Computed values

Task: estimate the r²SCAN+rVV10 result for a free-standing (001) film of 6 cation layers cut from polar orthorhombic (Pca21) Hf0.5Zr0.5O2 (polar axis c, Hf and Zr in alternate planes, with 1 H2O taken up on each face per 26 Å² cell, faces named by its polarization as cut) (remark: not checked against measurements; the film left that phase as it relaxed, and what it became depends on the search; sensitive to the arrangement of H).
Answer: vacuum level difference between the polar faces (positive minus negative) -0.41 eV